Calculated properties

Crystal	Space group	System	Method	Remark	Result
tetragonal WSi2	I4/mmm	free-standing wire, 0.77 nm across and running along [001],, periodic W9Si18 cell of 27 atoms, current parallel to the wire, at 300 K	r2SCAN	not checked against measurements; magnetic here, unlike the bulk, perhaps spuriously; not relaxed again in its lowest spin state; another spin state competes; the k-mesh may miscount a channel	ballistic conductance G_b 6.92 G₀; area-specific ballistic conductance G_bal/A 1.15 ×10¹⁵ S/m²; ratio of ballistic conductance per cross-sectional area to that of the bulk 8.55; conductivity relative to bulk at the same constant relaxation time 5.31; relative contribution of the majority spin channel to the total ballistic conductance 47 %
Hf(NH2)I4 adsorbed on the Hf/N-terminated HfN(100) surface	-	-	RPBE//rev-vdW-DF2	the same calculation in rev-vdW-DF2 missed its lab check; the program warned about an electronic state	formation energy referenced to solid Hf and gas-phase HI, NH3 and H2 -8.52 eV